First-principles data

CuCoWTi (Pmmm) | optB88-vdW (remark: without LO-TO splitting) | highest zone-center phonon frequency 318 cm-1